Computed values

PBEsol on HSE06 geometries gives interstitial H (charge -1; 8.7 Å into the Si0.75Ge0.25 from the interface; nearest its centre are H at 0.0 Å, Si at 1.7 Å and Si at 2.4 Å) in a stack of SiO2/Si0.75Ge0.25(001) stack with the Si0.75Ge0.25 coherently strained to silicon (remark: atoms' shifts narrowly missed their lab check; one small model of the interface; the alloy is an ordered stand-in) an initial-state Si 2p binding-energy shift caused by the defect (one atom 2.8 Å from the defect's centre) of -0.27 eV, an initial-state Si 2p binding-energy shift caused by the defect (one atom 2.9 Å from the defect's centre) of -0.25 eV, an initial-state Si 2p binding-energy shift caused by the defect (one atom 3.0 Å from the defect's centre) of -0.25 eV, an initial-state Ge 2p binding-energy shift caused by the defect (one atom 4.3 Å from the defect's centre) of -0.59 eV, an initial-state Si 2p binding-energy shift caused by the defect (one atom 4.3 Å from the defect's centre) of -0.29 eV and an initial-state Si 2p binding-energy shift caused by the defect (mean over 2 atoms 4.4 Å from the defect's centre) of -0.23 eV.
PBEsol on HSE06 geometries predicts that an O vacancy (charge 0; 2.6 Å into the amorphous SiO2 from the SiO2/HfO2 interface nearest the channel's lower face; nearest its centre are Si at 1.4 Å, Hf at 2.0 Å and O at 2.6 Å) in a stack of film of HfO2 on SiO2-covered Si(001) (remark: atoms' shifts narrowly missed their lab check; one small model of the interface) has an initial-state Si 2p binding-energy shift caused by the defect (one atom 1.4 Å from the defect's centre) of -0.65 eV, an initial-state Hf 4f binding-energy shift caused by the defect (one atom 2.0 Å from the defect's centre) of 0.32 eV, an initial-state O 1s binding-energy shift caused by the defect (mean over 2 atoms 2.6 Å from the defect's centre, the lower in value of 2 sorts there) of -0.35 eV, an initial-state O 1s binding-energy shift caused by the defect (one atom 2.6 Å from the defect's centre, the higher in value of 2 sorts there) of -0.18 eV, an initial-state O 1s binding-energy shift caused by the defect (one atom 2.8 Å from the defect's centre, the lower in value of 2 sorts there) of 0.14 eV and an initial-state O 1s binding-energy shift caused by the defect (one atom 2.8 Å from the defect's centre, the higher in value of 2 sorts there) of 0.25 eV.